Computed values

SrPt2ZnMg (I-4m2) was studied in r2SCAN meta-GGA, where its density of states within about 0.2 eV of the Fermi level equals 0.348 states/eV per atom, its Drude plasma energy (mean over directions) equals 4.918 eV, its Drude plasma energy (in the basal plane) equals 4.461 eV, its Drude plasma energy (along c) equals 5.724 eV, its resistivity times mean free path, ρλ (mean over directions) equals 15.76 10⁻¹⁶ Ω m² and its resistivity times mean free path, ρλ (in the basal plane) equals 18.94 10⁻¹⁶ Ω m².
Pb2MgSSe2 (Imm2) was studied in GGA-PBEsol (remark: without LO-TO splitting), where its top optical phonon equals 218 cm⁻¹.
GeS2 (#43) (ε = +1.6% along [010], all other strain components zero) was studied in HSE12s, where its calculated smallest direct gap equals 3.749 eV, its energy relative to the unstrained cell equals 1.293 meV/atom and its uniaxial stress, positive in tension equals 0.904 GPa.
Within GGA-PBEsol, CdPbTeO6 (#149) is found to have a bulk modulus of 109 GPa.
Within DFT-LDA, rock salt TiC (#225) (-1% [111] uniaxial strain) is found to have a density of states within about 0.2 eV of the Fermi level of 0.153 states/eV per atom, a mean Fermi velocity of 5.335 10⁵ m/s, an energy relative to the unstrained cell of 1.317 meV/atom and a uniaxial stress, positive in tension of -4.454 GPa.
Within AM05, Zn3SnSe4 (#121) is found to have a mean electron mass of 0.37 electron masses.
ZrTaSeTe3 (P3m1) (+1% biaxial strain in the (0001) plane) was studied in HSE06+D3(BJ), where its volume equals 25 Å³ per atom.
Within PET-OMat-S+D3(BJ) (machine-learned potential), CsKBr2 (#225) is found to have a lowest optical phonon at the zone centre (negative if imaginary) of 69.22 cm⁻¹.
Ag6As2O6SeS (#146) was studied in r2SCAN meta-GGA (remark: doubtful), where its static permittivity equals 11.
Within GGA-PBEsol, InAl3PSb3 (R3m) is found to have a calculated band gap of 0.6 eV.
Within r2SCAN+rVV10, RbAu2PSe4 (#23) is found to have a volume of 28 Å³ per atom.
NbIrTiAl (#216) was studied in HISS (remark: not the ground state), where its lowest optical phonon at the zone centre (negative if imaginary) equals 177.1 cm⁻¹.